Simulation summary

Within HSE06, Sn2SeTe (R-3m) is found to have a formation energy of -0.33 eV per atom.
PtCuPSe2 (Cmc21) was studied in PBEsol, where its formation energy equals -0.40 eV per atom.
Within PET-OMat-S (machine-learned potential), orthorhombic CuInSn (Ima2) is found to have a formation energy of 0.00 eV per atom.
Within optB88-vdW, monoclinic In2TiCl6 (C2/m) is found to have a formation energy of -1.64 eV per atom.